Computed values

InAlO3 (space group R3c, rhombohedral) by DD-r2SCANH => computed band gap 5.38 eV